compound  symmetry  method  modulus of rigidity (G) [GPa]  tensile modulus [GPa]
orthorhombic Lu<sub>2</sub>EuO<sub>4</sub>  Pnma, No. 62  r2SCAN meta-GGA  76  191
tetragonal Au<sub>2</sub>NbTa<sub>2</sub>  I4/mmm, No. 139  r2SCAN meta-GGA  70  188
Ti6IrZn  Pm-3  r2SCAN meta-GGA  49  133
Sc3Se3S  I4132  r2SCAN meta-GGA  44  107